First-principles data

NiRhLaSi₂(100) surface (I-4m2), 4.1 Å film by MACE-MPA-0 (machine-learned potential) → E_surf 1.30 J/m2
CaRa₂SeO₆(110) surface (Fm-3m), 5.9 Å film by r2SCAN meta-GGA → E_surf 1.21 J/m2